Calculated properties

Calculations on monoclinic AuInAs₂ (P2/m) with HSE06 (remark: doubtful) yield an average band velocity magnitude at EF of 7.044 10⁵ m/s.
Calculations on SrNiZn2 (R3m) (on the lattice of SrNiCu2) with rev-vdW-DF2+SOC yield a density of states within about 0.2 eV of the Fermi energy of 0.536 states/eV per atom.
With HSE06, we obtain for ScYSe3 (P21/m) a calculated density of 4.555 g cm⁻³, a ⟨dNN⟩ of 2.700 Å, a lattice parameter a of 6.732 Å, a b-axis lattice constant of 3.997 Å, a length of lattice vector c of 10.21 Å and a ∠(a, c) of the conventional cell of 100.2 degrees.
Calculations on monoclinic ordered BaSe₀.₂S₀.₆Te₀.₂ (Cm) with PBEsol yield a calculated smallest direct gap of 1.729 eV.